{"formula": "In3CuPd4", "sg": "P4/mmm", "xc": "GGA-PBEsol", "remark": "without LO-TO splitting", "highest zone-center phonon frequency [cm-1]": 186}